Calculated properties

When a C-on-Si antisite neighboring an As-for-Si substitution (C_Si–As_Si) in 4H-SiC (4H polytype, +1 charge state, Si site with 4 C neighbors at 1.88–1.89 Å) is calculated with r2SCAN (remark: such values missed their lab check), the initial-state C 1s binding-energy shift from the perfect crystal (one atom 1.0 Å from the defect's centre) is 2.08 eV, the initial-state C 1s binding-energy shift from the perfect crystal (one atom 1.5 Å from the defect's centre) is 4.09 eV, the initial-state C 1s binding-energy shift from the perfect crystal (mean over 2 atoms 2.3 Å from the defect's centre) is 1.19 eV, the initial-state C 1s binding-energy shift from the perfect crystal (mean over 2 atoms 2.5 Å from the defect's centre) is 1.17 eV, the initial-state C 1s binding-energy shift from the perfect crystal (one atom 3.0 Å from the defect's centre) is 1.16 eV and the initial-state C 1s binding-energy shift from the perfect crystal (one atom 3.3 Å from the defect's centre) is 1.30 eV.
When thermal ALD Ni2Al3 on an Al-terminated Ni2Al3 (10-11) substrate, with a Ni(CH2CHCH2)Cp dose followed in turn by Al(CH3)3 and H2 doses (doses: 10 Pa for 2 s then 100 Pa for 10 s then 100 Pa for 10 s, with 5 s purges) is calculated with a mean-field microkinetic model on rev-vdW-DF2 (worse than guessing on published processes) (remark: this model missed its lab check; growth from the precursor alone may be false; the model has no sink for the precursor's carbon, so any that stays limits growth; no growth of Ni2Al3, with solid C favoured; that may be false, as this functional puts deposition too far uphill), the net Al growth per cycle (100 °C) is 0.00 atoms/nm², the net Ni growth per cycle (100 °C) is 0.00 atoms/nm², the net Al growth per cycle (200 °C) is 0.00 atoms/nm² and the net Ni growth per cycle (200 °C) is 0.00 atoms/nm².